Simulation summary

* Ta<sub>2</sub>Ru<sub>4</sub>CoNi (P4/mmm, #123), [001] axis strained uniaxially by -1%: hybrid DFT (HSE06) density of states within about 0.2 eV of the Fermi level 0.604 states/eV per atom
* ZrPt6Ag (P4/mmm), +2.4% biaxial strain in the (001) plane: SCAN density of states within about 0.2 eV of the Fermi level 0.875 states/eV per atom
* Y<sub>3</sub>Ru<sub>2</sub>Au (P4/mmm, #123): DFT-PBEsol density of states within about 0.2 eV of the Fermi level 0.498 states/eV per atom, shear modulus (Hill average) 44.25 GPa, Young's modulus (Hill average) 117.4 GPa, elastic constant C11 199.3 GPa, elastic constant C12 55.24 GPa, elastic constant C13 87.68 GPa
* W<sub>3</sub>Pd<sub>2</sub> (I4/mmm, #139), (110) biaxial strain, ε = +2%: DFT (r2SCAN) density of states within about 0.2 eV of the Fermi level 0.721 states/eV per atom, mean in-plane stress, positive in tension 1.884 GPa
* BaAlBr<sub>6</sub> (Fm-3m, #225), at 3 GPa: MS-B86bl density of states within about 0.2 eV of the Fermi level 1.201 states/eV per atom
* Ni2AgAl4 (R3m), on the lattice of Ni2CuAl4: hybrid DFT (HSE06) density of states within about 0.2 eV of the Fermi level 0.313 states/eV per atom
* Zr4N3 (Cmmm), on the lattice of Ti4N3: DFT (r2SCAN) density of states within about 0.2 eV of the Fermi level 0.374 states/eV per atom
* La<sub>2</sub>MnIr<sub>3</sub>P<sub>4</sub> (P-4m2, #115): r²SCAN+SOC density of states within about 0.2 eV of the Fermi level 0.433 states/eV per atom
* NbO (Pm-3m), +2.25% shear strain between [001] and [110]: OFR2 density of states within about 0.2 eV of the Fermi level 0.365 states/eV per atom, energy relative to the unstrained cell 2.195 meV/atom, shear stress 2.588 GPa
* Y2AuPd3 (P4mm): DFT-PBEsol (remark: doubtful) density of states within about 0.2 eV of the Fermi level 0.434 states/eV per atom
* NaCl-type CdTe, (110) biaxial strain, ε = -1.5%: SCAN density of states within about 0.2 eV of the Fermi level 0.424 states/eV per atom, mean Fermi velocity 5.505 10⁵ m/s, energy relative to the unstrained cell 3.947 meV/atom, mean in-plane stress, positive in tension -1.277 GPa
* Ta<sub>3</sub>Ag (Pm-3n, #223): r²SCAN+rVV10 density of states within about 0.2 eV of the Fermi level 1.456 states/eV per atom
* Cu3SbSe4 (I-42m), +2% uniaxial strain along [001]: DFT (r2SCAN) density of states within about 0.2 eV of the Fermi level 0.260 states/eV per atom, energy relative to the unstrained cell 1.137 meV/atom, uniaxial stress, positive in tension 0.841 GPa
* CoGe<sub>2</sub> (P4<sub>2</sub>/mnm, #136), +3% biaxial (001) strain at constant perpendicular cell length: DFT (LDA) density of states within about 0.2 eV of the Fermi level 0.570 states/eV per atom
* TiIrCu<sub>4</sub> (F-43m, #216): DFT (LDA) density of states within about 0.2 eV of the Fermi level 0.797 states/eV per atom
* VBAsO (P4/nmm, #129): TM density of states within about 0.2 eV of the Fermi level 0.359 states/eV per atom, spin polarisation near the Fermi level 73.96 %, largest spin moment on one atom 2.260 μB
* Hf<sub>2</sub>Pt<sub>2</sub>Co<sub>2</sub>ZnGa (P-4m2, #115): DFT-PBEsol density of states within about 0.2 eV of the Fermi level 0.654 states/eV per atom, spin polarisation near the Fermi level -21.25 %, largest spin moment on one atom 0.988 μB
* RhAg<sub>2</sub>Cu<sub>3</sub> (P3m1, #156): TPSS density of states within about 0.2 eV of the Fermi level 0.636 states/eV per atom
* CrTe<sub>2</sub>F (R-3m, #166): WC density of states within about 0.2 eV of the Fermi level 0.555 states/eV per atom, mean Fermi velocity 3.470 10⁵ m/s, spin polarisation near the Fermi level 31.43 %, largest spin moment on one atom 2.566 μB
* SrCo<sub>6</sub>As<sub>2</sub> (P4/mmm, #123): DFT-PBEsol density of states within about 0.2 eV of the Fermi level 1.045 states/eV per atom, spin polarisation near the Fermi level -31.05 %, largest spin moment on one atom 1.773 μB, magnetocrystalline anisotropy (positive for an easy axis) -0.068 meV/atom, magnetocrystalline anisotropy per volume (positive for an easy axis) -0.769 MJ/m³, orbital moment of the most magnetic element 0.047 μB
* BaNiCu2 (R-3m): DFT (r2SCAN) density of states within about 0.2 eV of the Fermi level 0.557 states/eV per atom, mean Fermi velocity 4.668 10⁵ m/s, shear modulus (Hill average) 22.56 GPa, Young's modulus (Hill average) 60.51 GPa, elastic constant C11 143.8 GPa, elastic constant C12 56.10 GPa
* CaMgNiGa<sub>2</sub> (P4/mmm, #123), at 1.5 GPa: DFT (LDA) density of states within about 0.2 eV of the Fermi level 0.506 states/eV per atom
* rutile VO2 (P42/mnm): HLE17 density of states within about 0.2 eV of the Fermi level 0.437 states/eV per atom, spin polarisation near the Fermi level 100 %, largest spin moment on one atom 1.297 μB
* CaOsN<sub>3</sub> (Cmcm, #63): DFT-PBEsol density of states within about 0.2 eV of the Fermi level 0.409 states/eV per atom
* TiCrP (P-62m, #189), +2.4% biaxial (0001) strain at constant perpendicular cell length: MS-B86bl density of states within about 0.2 eV of the Fermi level 0.533 states/eV per atom, energy relative to the unstrained cell 21.62 meV/atom, mean in-plane stress, positive in tension 10.99 GPa
* YFeC<sub>2</sub> (Cc, #9): DFT (r2SCAN) density of states within about 0.2 eV of the Fermi level 0.481 states/eV per atom
* CrAu<sub>5</sub> (Cmmm, #65), [010] axis strained uniaxially by -2.4%: DFT-PBEsol density of states within about 0.2 eV of the Fermi level 0.430 states/eV per atom, spin polarisation near the Fermi level 3.59 %, largest spin moment on one atom 3.362 μB, energy relative to the unstrained cell 1.324 meV/atom, uniaxial stress, positive in tension -1.112 GPa
* MnHg<sub>3</sub>Se<sub>4</sub> (P-43m, #215), (111) biaxial strain, ε = +1%: N12 density of states within about 0.2 eV of the Fermi level 0.085 states/eV per atom, spin polarisation near the Fermi level 58.12 %, largest spin moment on one atom 4.053 μB, magnetocrystalline anisotropy (positive for an easy axis) 0.002 meV/atom, magnetocrystalline anisotropy per volume (positive for an easy axis) 0.012 MJ/m³, orbital moment of the most magnetic element 0.019 μB
* TaMoC2 (P-6m2), +2.25% shear strain between [0001] and [11-20]: DFT-PBEsol density of states within about 0.2 eV of the Fermi level 0.512 states/eV per atom, mean Fermi velocity 3.716 10⁵ m/s, energy relative to the unstrained cell 2.989 meV/atom, shear stress 3.943 GPa
* Zr<sub>4</sub>GaSiC<sub>2</sub> (P-6m2, #187), (10-10) biaxial strain, ε = +1.2%: DFT (r2SCAN) density of states within about 0.2 eV of the Fermi level 0.349 states/eV per atom, energy relative to the unstrained cell 4.327 meV/atom, mean in-plane stress, positive in tension 3.443 GPa
* Ir<sub>3</sub>Co (I4/mmm, #139): PBEsol+SOC density of states within about 0.2 eV of the Fermi level 1.223 states/eV per atom, largest spin moment on one atom 0.814 μB, largest orbital moment on one atom, in size 0.011 μB
* PbAs (P-3m1, #164): r²SCAN+rVV10 density of states within about 0.2 eV of the Fermi level 0.275 states/eV per atom, mean Fermi velocity 6.785 10⁵ m/s, energy relative to the C2/m structure 139.4 meV/atom